Computed values

According to r2SCAN meta-GGA, an interstitial Al atom in amorphous hydrogenated silicon carbonitride, a-SiCN:H, containing 21 at.% H (q = +1, average of the lowest-energy sites of the cells) (remark: this method missed its lab check; the glass is a bond-switching model; the guest binds to a flaw of the glass in some cells) has a distance from Al to its nearest atom of 1.66 Å. According to r2SCAN meta-GGA, Cu at the Σ5 (310)[001] symmetric tilt grain boundary in fcc Al (interstitial, 0.99 solute atoms per nm²) has a shortest Cu-Al distance of 2.43 Å and an expansion normal to the boundary, relative to the clean one of 0.06 Å. At the HSE06 hybrid DFT level, interstitial F next to interstitial F in α-quartz SiO2 (space group P3221) (charge -1, spin 1/2, about C1 symmetry, nucleus: Si with 2 F at 1.66 to 1.70 Å and 4 O at 1.68 to 1.85 Å, 1.85 Å from the atom with the most spin) (remark: this charge is never the stable one; HSE06, which gave the structure, may spread the hole too far; the isotropic part lacks core polarization) shows a principal ²⁹Si hyperfine value (smallest in size) of 17.9 MHz, a principal ²⁹Si hyperfine value (middle in size) of 18.0 MHz and a principal ²⁹Si hyperfine value (largest in size) of 18.7 MHz. At the r2SCAN+rVV10//rev-vdW-DF2 level, the surface reaction Si3H8_ads + F_ads → SiH3SiH2SiH2_ads + HF_ads on Si-terminated Mo3Si(110) (remark: the same calculation in rev-vdW-DF2 missed its lab check) shows an activation barrier from the separately adsorbed reactants of 1.76 eV. At the r2SCAN+rVV10 level, Sr-site-substituted SrTiO3 in the perovskite structure (1 Ba per 4 f.u.) ((111) film clamped to the lattice of SrRuO3, space group Pm) (remark: not checked against measurements; for one orientation of the dopants) shows an effective coordination number of Sr of 11.9, a largest displacement of Sr from its ideal site of 0.08 Å, a mean bond length of Ti of 1.951 Å, a shortest bond of Ti of 1.895 Å, an effective coordination number of Ti of 5.8 and a largest displacement of Ti from its ideal site of 0.10 Å. According to LAK on r2SCAN geometries, an In atom (bonded to 5 O; 3.96 Å from the defect) at interstitial H (charge +1; as a hydroxyl; nearest metals In at 2.5 Å, In at 2.7 Å, In at 2.7 Å, Zn at 2.8 Å and Zn at 3.0 Å) in amorphous In-Ga-Zn oxide (In:Ga:Zn = 5:1:6) (remark: such values missed their lab check, which had only other elements; a learned potential made the glass) has a quadrupole coupling C_Q of ¹¹⁵In of 154 MHz. According to r2SCAN + a Boltzmann size-effect model, gamma-CuTi ((100)-oriented single crystal, current direction [010], completely diffuse boundary scattering at the surfaces) (remark: not checked against measurements; its bulk resistivity comes from a calculation that missed its lab check) has a thin-film resistivity at 295 K (5 nm thick) of 26.7 μΩ cm, a thin-film resistivity at 295 K (10 nm thick) of 21.4 μΩ cm and a thin-film resistivity at 295 K (20 nm thick) of 18.6 μΩ cm. According to HSE06 on r2SCAN+rVV10 geometries, Pbca Hf0.5Zr0.5O2 with 6.25% Ge cation-site substitution and 1.56% uncompensated O-site vacancies (fully relaxed, single Hf15Zr15Ge2O63 SQS) (remark: not checked against measurements) has an energy relative to the polar Pca21 phase of -0.7 meV per formula unit. At the r2SCAN meta-GGA level, tantalum nitride (space group P-6m2) (remark: not checked against measurements) shows a bulk ballistic conductance per area at 300 K (along [1-100]) of 0.0358 ×10¹⁵ S/m². At the HSE06 hybrid DFT level, Ti_ads on the S surface of free-standing monolayer 2H-MoSSe (Janus) (remark: such sites, shapes and spins missed their lab check) shows a height of the Ti atom above the sheet's outer atomic plane (charge +1) of 1.50 Å, a Bader charge of the Ti atom (charge +1) of 1.30 e, a net spin moment (charge 0) of 0.0 μB, a distance from the Ti atom to its nearest neighbour, S (charge 0) of 2.12 Å and a Bader charge of the Ti atom (charge 0) of 1.47 e. According to ωB97M-V//ωB97X-D3(BJ), the gas-phase reaction between GeCl4 and SiCl2 yielding the insertion product GeCl3SiCl3 has a reaction enthalpy at 298 K of -176.1 kJ/mol, a Gibbs energy of reaction at 100 °C and 1 bar of -114.1 kJ/mol, a Gibbs energy of reaction at 200 °C and 1 bar of -96.3 kJ/mol, a Gibbs energy of reaction at 300 °C and 1 bar of -78.4 kJ/mol and a Gibbs energy of reaction at 400 °C and 1 bar of -60.5 kJ/mol. At the rev-vdW-DF2 level, the band of the rock of CH3 bonded to Si (the highest in wavenumber of 3 such; 3 modes per cell) at the reacting site after the step Si-H* + SiMe3(NMe2) → Si-SiMe3* + HNMe2 on H-passivated 4H-SiC(0001) with one H per top-layer Si atom (in-plane cell area of 1.0 nm²) (remark: the product may have lower forms) shows a harmonic wavenumber (intensity-weighted mean) of 835 cm-1.